Task: estimate the PBEsol result for a neutral Zn vacancy in CaZnSbH (space group P3m1) (36-atom cell, from the pure elements).
Answer: ΔE_f 1.7 eV